Formula; Case; Functional; Remark; Mean energy of the minority-spin In s level in the conduction band (above the valence band edge) [eV]; Bottom of the minority-spin In s level in the conduction band (above the valence band edge) [eV]; Top of the minority-spin In s level in the conduction band (above the valence band edge) [eV]; Filling of the minority-spin In s level in the conduction band [%]; Share on In of the minority-spin In s level in the conduction band [%]
Cd-site-doped CdTe (F-43m) with 9.0×10²⁰ In atoms per cm³ (6.25% of that sublattice); periodic array of neutral dopants, at the undoped r2SCAN+rVV10 lattice, no spin-orbit coupling; TASK on r2SCAN geometries; "not checked against measurements; its carriers are neither clearly free nor bound"; 2.42; 2.27; 2.47; 0.0; 34
ZnTe (F-43m) with In on 6.25% of the Zn sites (1.1×10²¹ cm⁻³); periodic array of neutral dopants, at the undoped r2SCAN+rVV10 lattice, no spin-orbit coupling; HSE06 on r2SCAN geometries; "not checked against measurements; its carriers are neither clearly free nor bound"; 2.54; 2.41; 2.59; 0.0; 35